DFT results

| formula | symmetry | case | functional | result |
|---|---|---|---|---|
| TiTe2 | - | sheet | r2SCAN+SOC | lowest optical phonon at the zone centre (negative if imaginary) 97.65 cm⁻¹ |
| rhombohedral InAlSb2 | #160 | uniaxial ε_[0001] = -3%, ε⊥ = 0 | SevenNet-0+D3(BJ) (machine-learned potential) | lowest optical phonon at the zone centre (negative if imaginary) 44.23 cm⁻¹ |
| lonsdaleite elemental silicon | - | - | PW91 | lowest optical phonon at the zone centre (negative if imaginary) 103.6 cm⁻¹ |
| tetragonal MgGaAlSe4 | #82 | under 2 GPa | r²SCAN | lowest optical phonon at the zone centre (negative if imaginary) 84.49 cm⁻¹; mean electronic relative permittivity 5.500; long-wavelength refractive index (mean over directions) 2.345; birefringence (extraordinary less ordinary index) 0.048 |
| hexagonal zinc(II) selenide | #186 | keeping the ZnS lattice | MACE-MPA-0+D3(BJ) (machine-learned potential) | lowest optical phonon at the zone centre (negative if imaginary) 27.68 cm⁻¹ |
| cubic Mg3ZnS4 | #221 | - | GGA-PBE | lowest optical phonon at the zone centre (negative if imaginary) 45.57 cm⁻¹ |
| monoclinic CdHgZn2S4 | #8 | - | Stillinger-Weber (force field) | lowest optical phonon at the zone centre (negative if imaginary) 74.65 cm⁻¹ |
| trigonal Mg2Zn2S3Se | #156 | (0001) biaxial strain, ε = -0.8% | GGA-PBEsol | lowest optical phonon at the zone centre (negative if imaginary) 47.10 cm⁻¹; mean electronic relative permittivity 5.275; long-wavelength refractive index (mean over directions) 2.297 |
| InGaAlP3 | P3m1 | - | GFN1-xTB (tight binding) | lowest optical phonon at the zone centre (negative if imaginary) 33.58 cm⁻¹ |
| InGa3Al2N6 | P-4m2 | - | r2SCAN+D3(BJ)-ATM | lowest optical phonon at the zone centre (negative if imaginary) 94.45 cm⁻¹ |
| rhombohedral molybdenum(IV) sulfide | - | under 2 GPa | optB88-vdW | lowest optical phonon at the zone centre (negative if imaginary) 279.4 cm⁻¹ |
| orthorhombic MgZnO2 | #26 | +2% strain applied along the [100] axis | PET-MAD-S 1.6 (machine-learned potential) | lowest optical phonon at the zone centre (negative if imaginary) 102.4 cm⁻¹ |
| AlPS4 | I222 | +0.8% biaxial strain in the (001) plane | rev-vdW-DF2 | lowest optical phonon at the zone centre (negative if imaginary) 76.71 cm⁻¹ |
| cubic tricesium hexafluoroaluminate | #225 | +1% strain applied along the [111] axis | r²SCAN | lowest optical phonon at the zone centre (negative if imaginary) -34.73 cm⁻¹; mean electronic relative permittivity 2.207; long-wavelength refractive index (mean over directions) 1.486; birefringence (extraordinary less ordinary index) -0.001 |
| wurtzite cuprous iodide | #186 | - | GGA-PBE | lowest optical phonon at the zone centre (negative if imaginary) 41.30 cm⁻¹ |
| tetragonal In6P3As2Sb | #115 | - | PET-OMAD-S (machine-learned potential) | lowest optical phonon at the zone centre (negative if imaginary) 34.91 cm⁻¹ |